monoclinic RuW₇S₁₆ (Cm), ISPIN = 1 / HSE06+D3 / calculated VBM–CBM gap: 0.82 eV